Calculated properties

| crystal | symmetry | functional | electron density of states mass [m_e] | effective density of conduction states at 300 K [per cm³] | distance to the next conduction band [eV] | hole mass [m_e] | hole density of states mass [m_e] | effective density of valence states at 300 K [per cm³] |
|---|---|---|---|---|---|---|---|---|
| zinc indium selenide (ZnIn2Se4) | I-4, #82 | r2SCAN+rVV10 | 0.15 | 1.4e+18 | 1.39 | 0.69 | 1.7 | 5.7e+19 |
| Zn2Ge3O8 | C2/m | r2SCAN | 0.29 | 4e+18 | 3.69 | 2.0 | 4.0 | 2e+20 |